{"formula": "V_O with added N near the a-HfO2/a-Al2O3 interface", "case": "0.1 Å into the amorphous Al2O3 from interface 1", "xc": "TASK", "remark": "one site in one model; the glass itself may hold the carrier; includes a wider rearrangement of the stack; the same calculation in HSE06 missed its lab check", "transition level above valence band of amorphous HfO2 (+2/+1) [eV]": 0.91}